Calculated properties

compound	space group	case	theory	remark	E_surf [J m⁻²]
Zr2Pa (061)	Cmcm	-	r2SCAN+rVV10	-	1.9
CuZrMg2 (114)	I4/mmm	-	DFT-r2SCAN	-	1.4
In3AsS3 (11-1)	Cm	-	DFT-r2SCAN	-	0.5
CuPdLaSi2 (102)	I-4m2	-	DFT-r2SCAN	-	1.4
Ni4Al	P4/mmm	(101) surface	DFT-r2SCAN	-	2.6
Sc2MgS4 thiospinel (310)	-	-	DFT-r2SCAN	-	0.8
NiCu2TeO6 (101)	Ibca	-	r2SCAN+U	-	1.2
IrNiCa2O6 (10-2)	P2_1/c	-	DFT-r2SCAN	-	1.3
Zr9C4O2 (310)	C2/m	-	DFT-r2SCAN	-	1.7
TaSn8Ga15O32 (010)	P1	-	DFT-r2SCAN	-	0.6
VHfGe (112)	I4/mmm	-	DFT-PBEsol	-	2.1
LiSr3Pd	Pnma	(101) surface	DFT-r2SCAN	-	0.3
NiHfGe (013)	Pnma	nonmagnetic calculation	DFT-r2SCAN	-	2.0
CsCl-type GdCd	Pm-3m	(210) surface	DFT-r2SCAN	-	1.1
SnHgTl2Se4 (110)	I-42m	-	r2SCAN+rVV10	may be polar	0.7
PdSi29N40 (010)	P1	-	DFT-r2SCAN	may be polar	2.3